Calculated properties

Compound  System  Theory  Remark  Substitutional formation energy referenced to bulk Cu and bulk Ni [eV]
Cu on Ni's site in amorphous Ni60Nb40  mean over sites  DFT (r2SCAN)  not checked against measurements; a learned potential made the glass; only 2 sites gave a value  0.55